DFT results

crystal & case & method & remark & mean length of the bonds involved in the stretch [Å] \\
\hline
alpha-cristobalite SiO$_{2}$ (101) surface carrying 4.9 × 10¹⁴ single silanols/cm² & band of the symmetric Si-Cl stretch of Cl bonded to Si (one mode per cell) at the reacting site after the step O-SiMe3* + Si2Cl6 → O-Si(SiCl3)Cl2* + SiMe3Cl (earlier: SiMe3(NMe2) binds at O-H and loses NMe2 as HNMe2; SiCl3 = trichlorosilyl), 1.6 nm² cell & rev-vdW-DF2 & the product may have lower forms & 2.059 \\